Simulation summary

A Ga atom (with a share of the trapped electrons; neighbours O at 1.80 and 1.93 Å; nearest metal In at 2.66 Å; 1.65 Å from the defect) at an O vacancy holding one H (charge -1; as H on metal; the missing O was bonded to 1 In and 2 Ga; nearest metals Ga at 1.6 Å, Ga at 1.8 Å, In at 2.3 Å, Zn at 3.2 Å and Zn at 3.2 Å) in amorphous InGaZnO$_4$ with a low mass density of 4.75 g cm⁻³ was studied in DFT-r2SCAN (remark: a learned potential made the glass; metals trap two of the electrons, and in HSE06 such forms are almost never as stable as charge +1), where its change in atomic-sphere s occupancy Δn$_s$ (same atom, with the defect minus without) equals 0.20.
the Σ7 (321)[-111] symmetric tilt grain boundary in fcc Au was studied in PBEsol + Landauer transport (remark: the same calculation in r2SCAN missed its lab check), where its specific resistance equals 0.286 fΩ m², its mean electron reflectance equals 20.1 % and its conductance per area from the Landauer formula equals 0.7019 ×10¹⁵ S/m².
The reaction [C6H6N]* + Mo(cht)(CO)3 → [C6H6N]Mo(cht)(CO)2* + CO (Mo(cht)(CO)3 = tricarbonyl(cycloheptatriene)molybdenum) at a full inhibitor layer of aniline (bound by aniline + OH* → C6H6N* + H2O; 4.5 per nm²), less one molecule per cell, on amorphous Al$_2$O$_3$ with 7.2 OH/nm² (1.11 nm² supercell, gas pressure 10 Pa) was studied in transition-state theory on HSE06-D3(BJ)//r2SCAN+rVV10 (remark: not checked against measurements; a spectator ligand has slipped on or left its metal; from a constrained structure, not a true saddle; one patch of a glass that a learned potential made; the slab has a lower form; with estimated vibrations), where its log10 of the net rate per site in s⁻¹ at 150 °C, ignoring competing reactions equals -22.3, its log10 of the net rate per site in s⁻¹ at 250 °C, ignoring competing reactions equals -18.5 and its log10 of the net rate per site in s⁻¹ at 350 °C, ignoring competing reactions equals -15.9.
Within LAK on r2SCAN geometries, a Ga atom (bonded to 4 O; 3.59 Å from the defect) at an O vacancy (charge +2; the missing O was bonded to 4 Ga; nearest metals Ga at 2.1 Å, Ga at 2.2 Å, Ga at 2.3 Å, Ga at 2.4 Å and Ga at 3.3 Å) in Ga$_2$O$_3$ in the amorphous state (remark: such values missed their lab check; a learned potential made the glass; the sign means little, as η is near 1) is found to have a NQCC C_Q for Ga-71 of -13.6 MHz.